Task: estimate the r2SCAN with HSE06's shift result for amorphous 55Al2O3·45HfO2 (remark: a learned potential made the glass).
Answer: calculated optical band gap E_g from the Tauc plot 5.79 eV and RI at 633 nm 1.822

Q: What does r2SCAN with HSE06's shift give for amorphous Ge18Te66Se16 (remark: a learned potential made the glass; this method failed a lab check: Tauc gap, between like materials)?
A: The calculated optical band gap E_g from the Tauc plot is 0.724 eV.

Q: What does r2SCAN with HSE06's shift give for amorphous Si28Ge5Te45S22 (remark: a learned potential made the glass; this method failed a lab check: Tauc gap, between like materials)?
A: The calculated optical band gap E_g from the Tauc plot is 1.12 eV.

Q: What does r2SCAN with HSE06's shift give for amorphous Si0.55La0.26Zr0.19O1.034N0.557 (remark: a learned potential made the glass)?
A: The calculated optical band gap E_g from the Tauc plot is 4.28 eV and the RI at 633 nm is 1.985.

Q: What does r2SCAN with HSE06's shift give for amorphous 37Al2O3·63GeO2 (remark: a learned potential made the glass)?
A: The calculated optical band gap E_g from the Tauc plot is 4.54 eV and the RI at 633 nm is 1.716.

Task: estimate the r2SCAN with HSE06's shift result for amorphous 83.7TiO2·16.3La2O3 (remark: a learned potential made the glass).
Answer: calculated optical band gap E_g from the Tauc plot 4.27 eV and RI at 633 nm 2.281

Q: What does r2SCAN with HSE06's shift give for amorphous Si0.87Mg0.13O0.877N0.662 (remark: a learned potential made the glass)?
A: The calculated optical band gap E_g from the Tauc plot is 5.30 eV and the RI at 633 nm is 1.751.

Task: estimate the r2SCAN with HSE06's shift result for amorphous 68.1HfO2·22SiO2·9.9Al2O3 (remark: a learned potential made the glass).
Answer: calculated optical band gap E_g from the Tauc plot 5.68 eV and RI at 633 nm 1.916

Q: What does r2SCAN with HSE06's shift give for amorphous Al41Hf22Zr21Si16 oxide (remark: a learned potential made the glass)?
A: The calculated optical band gap E_g from the Tauc plot is 5.42 eV and the RI at 633 nm is 1.870.

Q: What does r2SCAN with HSE06's shift give for amorphous Hf67Al33 oxide (remark: a learned potential made the glass)?
A: The calculated optical band gap E_g from the Tauc plot is 5.68 eV and the RI at 633 nm is 1.980.

Task: estimate the r2SCAN with HSE06's shift result for amorphous Ge20Sb12Te46S22 (remark: a learned potential made the glass; this method failed a lab check: Tauc gap, between like materials).
Answer: calculated optical band gap E_g from the Tauc plot 0.911 eV

Q: What does r2SCAN with HSE06's shift give for amorphous 25.2Ta2O5·47.3HfO2·22.9La2O3·4.6Al2O3 (remark: a learned potential made the glass)?
A: The calculated optical band gap E_g from the Tauc plot is 5.12 eV and the RI at 633 nm is 2.059.

Q: What does r2SCAN with HSE06's shift give for amorphous 56.1HfO2·22.3Al2O3·21.6La2O3 (remark: a learned potential made the glass)?
A: The calculated optical band gap E_g from the Tauc plot is 5.80 eV and the RI at 633 nm is 1.966.

Task: estimate the r2SCAN with HSE06's shift result for amorphous 43.9Y2O3·56.1ZrO2 (remark: a learned potential made the glass).
Answer: calculated optical band gap E_g from the Tauc plot 5.31 eV and RI at 633 nm 2.041

Q: What does r2SCAN with HSE06's shift give for amorphous Al0.45Y0.24Si0.19Hf0.12O1.224N0.287 (remark: a learned potential made the glass)?
A: The calculated optical band gap E_g from the Tauc plot is 4.89 eV and the RI at 633 nm is 1.879.

Q: What does r2SCAN with HSE06's shift give for amorphous Si0.66Ca0.18B0.16O0.52N0.813 (remark: a learned potential made the glass)?
A: The calculated optical band gap E_g from the Tauc plot is 4.86 eV and the RI at 633 nm is 1.802.

Task: estimate the r2SCAN with HSE06's shift result for amorphous Ge21Sb11Se68 (remark: a learned potential made the glass; this method failed a lab check: Tauc gap, between like materials).
Answer: calculated optical band gap E_g from the Tauc plot 1.68 eV

Task: estimate the r2SCAN with HSE06's shift result for amorphous 75HfO2·25ZnO (remark: a learned potential made the glass).
Answer: calculated optical band gap E_g from the Tauc plot 5.32 eV and RI at 633 nm 2.069

Task: estimate the r2SCAN with HSE06's shift result for amorphous Ge22Sb6Se72 (remark: a learned potential made the glass; this method failed a lab check: Tauc gap, between like materials).
Answer: calculated optical band gap E_g from the Tauc plot 1.65 eV

Task: estimate the r2SCAN with HSE06's shift result for amorphous 39HfO2·33SiO2·28ZrO2 (remark: a learned potential made the glass).
Answer: calculated optical band gap E_g from the Tauc plot 5.50 eV and RI at 633 nm 1.916

Task: estimate the r2SCAN with HSE06's shift result for amorphous 62.1SiO2·22.1Al2O3·15.9P2O5 (remark: a learned potential made the glass).
Answer: calculated optical band gap E_g from the Tauc plot 7.03 eV and RI at 633 nm 1.505

Task: estimate the r2SCAN with HSE06's shift result for amorphous Ge15Te8Se77 (remark: a learned potential made the glass; this method failed a lab check: Tauc gap, between like materials).
Answer: calculated optical band gap E_g from the Tauc plot 1.42 eV

Task: estimate the r2SCAN with HSE06's shift result for amorphous As32Ge10S58 (remark: a learned potential made the glass; this method failed a lab check: Tauc gap, between like materials).
Answer: calculated optical band gap E_g from the Tauc plot 2.13 eV

Task: estimate the r2SCAN with HSE06's shift result for amorphous 46Ta2O5·31Bi2O3·23GeO2 (remark: a learned potential made the glass).
Answer: calculated optical band gap E_g from the Tauc plot 4.22 eV and RI at 633 nm 2.160